1. Ba3BiN in P63/mmc, (10-11) surface, ending in half a plane of N over 2 Ba, from the bulk band edges: HSE06 hybrid DFT ionization potential 2.5 eV
2. 2H-molybdenum(IV) selenide in P6₃/mmc, no. 194, Fe at the Mo position (Fe_Mo), under the most favorable growth conditions for the defect: r2SCAN+rVV10 with HSE06 band edges formation energy with Fermi level in mid gap 1.70 eV
3. tetragonal SnCrRh₂ in I4/mmm, no. 139, (101)-oriented surface, terminated by Cr over Rh and, on the other side, terminated by Rh over Sn: r2SCAN meta-GGA mean surface energy 2.04 J/m², mean tensile surface stress averaged over directions 1.4 N/m
4. monoclinic hafnium(IV) oxide in P2₁/c, no. 14, Mg at the Hf position neighboring S at the O position (Mg_Hf–S_O): r2SCAN meta-GGA binding energy (positive if they attract) (Mg_Hf(-2) + S_O(+4) → Mg_Hf–S_O(+2)) 4.09 eV, binding energy (positive if they attract) (Mg_Hf(-2) + S_O(+2) → Mg_Hf–S_O(0)) 2.00 eV, binding energy (positive if they attract) (Mg_Hf(-2) + S_O(0) → Mg_Hf–S_O(-2)) 0.92 eV
5. m-Ni₄B₃, neutral Ni vacancy (V_Ni), Wyckoff site 8f, x = 0.21, y = 0.43, z = 0.79, Ni-rich chemical potential: r2SCAN meta-GGA formation energy 1.5 eV
6. orthorhombic Pt₃Rb₂S₄ in Fmmm, no. 69, Rb vacancy (V_Rb): r2SCAN+rVV10 with HSE06 band edges (remark: further charges may be stable) unpaired electrons (charge 0) 1, unpaired electrons (charge -1) 0.00
7. Ba2GeSe4 in P21/m, (010) surface, ending in Se over Ba2GeSe2, from the bulk band edges: HSE06 hybrid DFT ionization potential 5.9 eV
8. orthorhombic zinc monoantimonide, (010)-oriented surface, terminated by Zn over Sb: r2SCAN meta-GGA calculated gap at face 0.36 eV